Simulation summary

Q: What does r2SCAN give for Mn7VB8 (Cc) (two solute atoms far from each other)?
A: The shortest distance between the two V atoms is 5.089 Å.

Q: What does r2SCAN give for Zr4Ti7VMo4 (C2/m) (far pair) (remark: doubtful: the cells may differ in a second way, such as a distortion that only some of them made, so their differences needn't come from the stated change)?
A: The shortest distance between the two V atoms is 4.594 Å.

Task: estimate the r2SCAN result for Be6Nb8V (P4/mbm) (intermediate pair).
Answer: shortest distance between the two V atoms 4.559 Å